We ran r2SCAN on TiNbMoSi (P4mm, No. 99) (keeping the TiNbMoGa lattice) and found that its phonon-limited in-plane resistivity ρab at room temperature is 38.39 μΩ cm, its phonon contribution to the c-axis resistivity at room temperature is 55.77 μΩ cm, its e-ph coupling constant is 0.609 and its conduction-electron mean free path at room temperature is 3.108 nm.
We ran r2SCAN on LaHgHfAs3 (P21/m, No. 11) (remark: without LO-TO splitting) and found that its highest-frequency Γ mode without LO–TO splitting is 221 cm-1.
When Cd4HgSSe4 (R3m, No. 160) (+1.6% equibiaxial strain in (0001)) is calculated with r2SCAN, the volume per atom is 28.8 Å3/atom.
We ran PBEsol on Pb4HgSe2Te3 (R3m) and found that its formation energy per atom is -0.34 eV per atom.
We ran r2SCAN on Cs2SeCl4Br2 (I4/mmm, No. 139) (+1.5% equibiaxial strain in (001)) and found that its strain component in the direction normal to (001) is -1.540 %.
When Zr2MnCo6Sn3 (Immm, No. 71) is calculated with PBEsol (remark: without LO-TO splitting), the highest-frequency Γ mode without LO–TO splitting is 247 cm-1.
When VRuAgZn (F-43m, No. 216) is calculated with PBEsol, the lowest zone-center optical phonon frequency (negative if imaginary) is 141.3 cm-1.
We ran r2SCAN on Ga2NSb (Pmc21) (+1.2% uniaxial strain along [100]) and found that its lowest zone-center optical phonon frequency (negative if imaginary) is 45.09 cm-1.